Compound	Symmetry	Theory	Mean spin polarisation of a current that phonons alone scatter [%]	Largest spin polarisation along any direction of a current that phonons alone scatter [%]	Size of the mean spin polarisation of a current that phonons alone scatter [%]	Phonon-limited resistivity at 300 K along the best direction [μΩ cm]
tetragonal Mn3Co4Ga	I4/mmm	DFT (PBEsol)	100	100	100	36.40